First-principles data

rev-vdW-DF2 run on a single Ge adatom on bare α-quartz SiO2(0001), closed by siloxane bridges (remark: not checked against measurements) finished: adsorption energy relative to the free atom (negative = bound) = -0.353 eV
r2SCAN+rVV10 run on 4H-SiC(000-1) with each top C singly capped by H, 6.1 H per nm² of which are replaced by F, A = 0.98 nm² per surface cell (remark: a rebuilt layer, which a real surface needn't reach; on the hexagonally stacked one of this polytype's two terraces; this method missed its lab check on level shifts) finished: valence band edge of the top half of the slab, referenced to the vacuum level = -5.82 eV, conduction band minimum of the slab's upper half relative to vacuum = -3.52 eV
HSE06 ΔSCF run on all-amorphous HfO2-on-SiO2 stack, Hf atom (bonded to 5 O at 1.95 to 2.16 Å and 1 H at 2.04 Å; bonded to the added H; 0.6 Å into the amorphous HfO2 from the interface) at an O vacancy with added H (charge -1; 1.5 Å into the amorphous HfO2 from the interface) in a stack (remark: atoms' shifts narrowly missed their lab check; one small model of the interface; the frozen core made Hf's shifts 21% too large in test molecules) finished: Hf 4f binding energy shift relative to the average inside the defect-free amorphous HfO2 = -0.23 eV
hybrid DFT (HSE06) run on wurtzite AlN, Sc replacing Al adjacent to S replacing N, charge 0, spin 1/2, about Cs symmetry, nucleus: Al with 3 N at 1.85 to 1.87 Å and 1 S at 2.19 Å, 3.8 Å from the atom with the most spin (remark: the isotropic part lacks core polarization) finished: isotropic component of the aluminum-27 hyperfine interaction = 52.8 MHz, ²⁷Al dipolar hyperfine coupling b (A_∥ = a_iso + 2b) = 3.41 MHz
DFT-LDA run on zinc blende AlN with Be on 4.17% of the cation sites and Zr on 4.17% of the cation sites, stress-free, one quasi-random Al44Be2Zr2N48 cell (remark: not checked against measurements) finished: energy relative to the wurtzite phase = 59.4 meV per formula unit
HISS run on rhombohedral perovskite LaAlO3, vanadium replacing Al, M_tot = 1 μ_B at q = +1, M_tot = 2 μ_B at q = 0 (remark: the carrier changes its orbital on the way; from an extrapolated curve; such barriers missed their lab check, and real ones can be far lower) finished: classical barrier for electron capture at charge state +1 (configuration-coordinate diagram) = 0.98 eV, classical activation energy for hole capture at charge 0, from the CC diagram = 0.69 eV
transition-state theory with Eckart tunneling on r2SCAN-D4//ωB97X-D3(BJ) run on gas-phase abstraction Ru(cymene)(tmm) + F → Ru(cyclo[C(CH(CH3)2)CHCHC(CH2)CHCH])(tmm) + HF, cymene: p-cymene, tmm: trimethylenemethane (remark: not checked against measurements; in ωB97M-V at 300 °C it's limited by collisions, so only an upper bound; overstated, as the saddle lies below the reactants) finished: common logarithm of the high-pressure limiting rate coefficient in cm³ molecule⁻¹ s⁻¹ at 100 °C = -9.3, common logarithm of the high-pressure limiting rate coefficient in cm³ molecule⁻¹ s⁻¹ at 200 °C = -9.2, common logarithm of the high-pressure limiting rate coefficient in cm³ molecule⁻¹ s⁻¹ at 300 °C = -9.2, common logarithm of the high-pressure limiting rate coefficient in cm³ molecule⁻¹ s⁻¹ at 400 °C = -9.2
r2SCAN-D4/SMD//B3LYP-D4 run on H3O⁺-assisted cleavage of the In–N bond by HF in water for the InCl2(H2O)-NHIn(OH)2(H2O) cluster model of InN, 3 extra explicit H2O, [preassociated etchant] = 1 M, via initial coordination of the entering group to the metal (remark: this method missed its lab check; the metal has fewer neighbors than in many solids, so may react far more easily than its film; the metal may hold too few waters; ωB97M-V's barriers on metals are below measured ones; forms with a further bridge, which can be much lower, were left out) finished: ΔG‡(25 °C, largest rise from reactants or any earlier minimum) = 61.1 kJ mol⁻¹, log10(k_Eyring/s⁻¹) per bond at 25 °C with 1 mol/L pre-associated etchant = 2.1